Computed values

crystal, space group, case, method, remark, result
bare Cu(100), -, "C atom (in C2H5; bonded to 2 H and C, and to 2 Cu of the surface) of the adsorbed product of the step ZnEt2 → ZnEt* + Et*, coverage 0.99 per nm²", RPBE ΔSCF on r²SCAN+rVV10 geometries, "its lab check passed, but had no case like this; the product may have lower forms", "core-level C 1s binding energy (from the Fermi level, calibrated to one measured line) 283.49 eV"
hexagonal lanthana, -, "substitutional vanadium on the lanthanum site, total magnetic moment 1 μB for q = +3 and 0 μB for q = +2", HISS + one-dimensional multiphonon theory with HSE06 coupling, "the host also self-traps holes; such values missed their lab check badly, and real capture can be far faster", direct multiphonon capture cross-section at 300 K (hole capture at charge +2) 2.1e-18 cm²
β-Si₃N₄(0001) covered with NH₂ (6.0 nm⁻²) and NH (6.0 nm⁻²), -, "band of the symmetric N-H stretch of NH2 bonded to Si (one mode per cell) at the reacting site after the step Ru(chd)(CO)3 → Ru(chd)(CO)2* + CO (chd = 1,3-cyclohexadiene), in-plane cell area of 1.5 nm²", PBEsol, such values missed their lab check in r2SCAN+rVV10; the product may have lower forms, harmonic wavenumber 3393 cm-1
C_i near the Al₂O₃/4H-SiC(0001) interface, -, "4.0 Å into the amorphous Al₂O₃ from interface 2, the C face, (0001̄), of 4H-SiC against Al₂O₃, bonded to 1 Al + 2 O at charge +2, bonded to 5 Al at charge -4", HSE06, one site in one model; the glass itself may hold the carrier; includes a wider rearrangement of the stack; the defect moves or rebonds away from this site; its depth differs with its charge; this method missed its lab check, transition level above valence band of 4H-SiC (-3/-4) 2.78 eV; transition level below conduction band of 4H-SiC (-3/-4) 0.36 eV; transition level above valence band of amorphous Al2O3 (-3/-4) 4.86 eV; transition level below conduction band of amorphous Al2O3 (-3/-4) 0.58 eV
"indium gallium oxide (amorphous, 1 In per 5 Ga)", -, "O atom (bonded to 3 Ga; 3.64 Å from the defect) at an O vacancy (charge 0; the missing O was bonded to 4 Ga; nearest metals Ga at 1.5 Å, Ga at 2.0 Å, Ga at 2.3 Å, Ga at 2.4 Å and Ga at 3.3 Å)", LAK on r²SCAN geometries, such values missed their lab check; a learned potential made the glass, quadrupole coupling C_Q of ¹⁷O 3.99 MHz
"(Sr, Ge)-codoped w-GaN with Sr on 12.5% and Ge on 12.5% of cation sites", -, "0 GPa, one Ga₃₆Sr₆Ge₆N₄₈ quasirandom supercell, spatially uniform +P to −P switching through P6_3/mmc", PBEsol, the same calculation in r2SCAN+rVV10 missed its lab check; real films switch at far lower fields, intrinsic coercive field from the path's steepest slope (forward) 41.7 MV/cm; intrinsic coercive field from the path's steepest slope (backward) 42.1 MV/cm
monoclinic hafnia, -, "substitutional silicon on the hafnium site next to a vacant oxygen site, O site with 3 Hf ligands, mean bond length 2.08 Å, net spin moment 1 μB when the charge is -1 and 0 μB when it is -2", HSE06, the host also self-traps holes; such values missed their lab check, emission width at 0 K (hole capture at charge -2) 0.46 eV
ordered Mg₀.₅Zn₀.₅Se, No. 115, "phosphorus interstitial, ordered phase of the alloy", DD-RSH-CAM, a lower state may be missing; the guest may have taken a host atom's site; this method missed its lab check, transition level above valence band (+3/+1) 0.86 eV; transition level below conduction band (+3/+1) 2.89 eV